Calculated properties

V<sub>4</sub>In<sub>2</sub>CN (P-3m1, trigonal) was studied in PBEsol, where its average volume per atom equals 12.9 Å^3/atom.

Within rev-vdW-DF2, an Y substitutional on Ca (6-fold site) in Ca<sub>3</sub>Cu<sub>2</sub> (P4/mbm, tetragonal) (1/18 substitution) is found to have a DOS within ~0.4 eV of E<sub>F</sub> of 0.699 states/eV per atom.

Within PBEsol, a (110) film of Au8Ag (about 12 Å thick ({100} on the underlying cubic axes), with Cu for the outermost Au) is found to have a vacuum work function of 4.36 eV.

A neutral Al-on-Ti antisite in ZrTi<sub>2</sub>Al<sub>5</sub> (C2/m, monoclinic) (32-atom supercell) was studied in PBEsol (remark: doubtful: it relaxed to a cell whose proportions differ from the given one's by over 8%), where its DOS within ~0.4 eV of E<sub>F</sub> equals 0.479 states/eV per atom.

A neutral Zn-on-Mg antisite in Mg<sub>2</sub>HgZn<sub>2</sub>Te<sub>5</sub> (Imm2, orthorhombic) (30-atom supercell) was studied in HSE06, where its theoretical widest band gap in the vicinity of the Fermi level equals 1.673 eV and its theoretical E<sub>LUMO</sub> − E<sub>HOMO</sub> equals 1.673 eV.

Within HSE12, InTeS(001) (P2<sub>1</sub>/c, monoclinic) (13.2-Å-thick slab) is found to have a CBM depth below vacuum of 4.68 eV.

Hg<sub>5</sub>S<sub>2</sub>Te<sub>3</sub>(100) (I-4m2, tetragonal) (4.4-Å-thick slab) was studied in PBEsol (remark: doubtful: the cells may differ in a second way, such as a distortion that only some of them made, so their differences needn't come from the stated change), where its valence band maximum below the vacuum level equals 5.01 eV.

Within PBEsol, Ir<sub>2</sub>Zn<sub>2</sub>Ga (P4/mbm, tetragonal) is found to have a DOS within ~0.4 eV of E<sub>F</sub> of 0.290 states/eV per atom.

Ni<sub>2</sub>B<sub>2</sub>ClF<sub>9</sub> (P1, triclinic) (two solute atoms far from each other) was studied in r2SCAN+rVV10 (remark: not the ground state), where its cell spin magnetic moment equals 8 μ_B, its maximum local spin moment equals 1.762 μ_B and its binding energy E<sub>b</sub> of the defect pair (negative for attraction) equals 0.405 eV.

A neutral vacancy on the Ti sublattice (next to 12 Ti) in Ti<sub>4</sub>Zn (I4/mmm, tetragonal) (25-atom supercell) was studied in LDA, where its DOS within ~0.4 eV of E<sub>F</sub> equals 1.270 states/eV per atom.

Within PBEsol, a Hf substitutional on W in TiWCo<sub>3</sub>Al<sub>3</sub> (P-4m2, tetragonal) (1/4 substitution) is found to have a DOS within ~0.4 eV of E<sub>F</sub> of 1.038 states/eV per atom, a cell spin magnetic moment of 0.000 μ_B, a maximum local spin moment of 0.000 μ_B and a spin polarization ratio near the Fermi energy of 0.40 %.

Within r2SCAN, CaZnPH (R-3m, rhombohedral) is found to have a unit-cell edge length a of 4.008 angstrom, a unit-cell parameter c of 28.67 angstrom, a D<sub>calc</sub> of 3.434 g cm⁻³, a mean NN distance of 2.127 angstrom and a shortest nearest-neighbor distance of 1.719 angstrom.

Tl<sub>2</sub>MnSnCl<sub>6</sub> (R-3, rhombohedral) was studied in SevenNet-0 (machine-learned potential) (remark: not the ground state), where its lowest ω<sub>opt</sub>(Γ) (< 0 if imaginary) equals 11.82 cm⁻¹.

CaLaFe<sub>2</sub>O<sub>6</sub> (Pmn2<sub>1</sub>, orthorhombic) was studied in r2SCAN+rVV10, where its DOS within ~0.4 eV of E<sub>F</sub> equals 0.219 states/eV per atom, its spin polarization ratio near the Fermi energy equals 2.42 % and its maximum local spin moment equals 3.647 μ_B.

BaAu<sub>2</sub>AgGa(100) (I-4m2, tetragonal) (6.7-Å-thick slab) was studied in PBEsol, where its surface energy σ equals 0.78 J m⁻².

Ge substituting for P in Sr3Ca3As4P2 (P-62m) (1 in 6) was studied in DSH, where its maximum local spin moment equals 0.170 μ_B.

A neutral Pb-on-Sn antisite in Pb3SnS4 (P-1) (32-atom cell, from the pure elements) was studied in r2SCAN+SOC (remark: doubtful: it includes the strain energy of another functional's geometry), where its formation energy E<sub>f</sub> equals -0.34 eV.

Within HSE06, the (010) surface of Rb4Au2O (C2/m) (8.7 Å film) is found to have a CBM depth below vacuum of 1.35 eV.

V3W3N4 (P4mm) was studied in HSE06 (remark: doubtful: it includes the strain energy of another functional's geometry), where its ΔE<sub>f</sub> equals -0.63 eV/atom.

Within r2SCAN, Y<sub>4</sub>CS<sub>3</sub>(100) (I4/mmm, tetragonal) (8.1-Å-thick slab) is found to have a vacuum work function of 2.34 eV.

In2Al2Ga2Te5Se (Cm) was studied in rev-vdW-DF2, where its reciprocal of the direction-averaged inverse hole effective mass equals 0.303 mₑ and its energy relative to the composition-weighted average of In<sub>2</sub>Ga<sub>4</sub>Te<sub>5</sub>Se and In<sub>2</sub>Al<sub>4</sub>Te<sub>5</sub>Se in their Cm forms equals 1.802 meV per atom.

Within r2SCAN+D3(BJ), TaMo<sub>4</sub>S<sub>10</sub> (Cm, monoclinic) is found to have an average volume per atom of 18.0 Å^3/atom.

Within r2SCAN, neutral Ru_Al (site 2 of 6) in Ru-Ir-Ni-Al compound Ru4IrNiAl6 (P4mm, No. 99) (supercell size: 48 atoms) is found to have an average outward displacement of the defect's nearest neighbors of 0.013 angstrom and a max. displacement of host atoms of 0.072 angstrom.

Within r2SCAN, TaFe<sub>4</sub>Rh (F-43m, cubic) is found to have a cell spin magnetic moment of 38.9 μ_B and a maximum local spin moment of 2.584 μ_B.

Within Stillinger-Weber (force field), Cd<sub>2</sub>HgZn<sub>2</sub>Se<sub>5</sub> (R3m, rhombohedral) is found to have a lowest ω<sub>opt</sub>(Γ) (< 0 if imaginary) of 34.77 cm⁻¹.

Pt<sub>7</sub>ZnSi<sub>2</sub> (I4/mmm, tetragonal) was studied in MS-PBEl, where its DOS within ~0.4 eV of E<sub>F</sub> equals 0.422 states/eV per atom.

Within AM05, a neutral vacancy on the Ni sublattice in La<sub>2</sub>CoNiN (P4/mmm, tetragonal) (30-atom cell, chemical potentials of the pure elements) (remark: doubtful: it includes the strain energy of another functional's geometry) is found to have a formation energy E<sub>f</sub> of 0.14 eV.

GaVO<sub>4</sub>(110) (Cmcm, orthorhombic) (4.6-Å-thick slab) was studied in vdW-DF-C09, where its valence band maximum below the vacuum level equals 8.44 eV.

A neutral Al-on-Y antisite in YRhAl5 (P4/mmm) (56-atom cell, from the pure elements) was studied in HSE06 (remark: doubtful: it includes the strain energy of another functional's geometry), where its formation energy E<sub>f</sub> equals 3.50 eV.

Within OFR2, Ru<sub>2</sub>CuAl<sub>3</sub> (P4/nmm, tetragonal) is found to have a DOS within ~0.4 eV of E<sub>F</sub> of 0.339 states/eV per atom.

IrAu2Zn5 (I4/mmm) was studied in MACE-MPA-0 (machine-learned potential), where its c<sub>44</sub> equals 52.48 GPa, its ν<sub>VRH</sub> equals 0.370, its polycrystalline P-wave velocity equals 3.765 km/s, its polycrystalline transverse sound velocity equals 1.712 km/s and its Debye temperature derived from elastic moduli equals 232.9 K.

Within LDA, the (001) surface of IrAsTe (P21/c) (6.2 Å film) (remark: doubtful: it includes the strain energy of another functional's geometry) is found to have a surface energy σ of 1.04 J m⁻².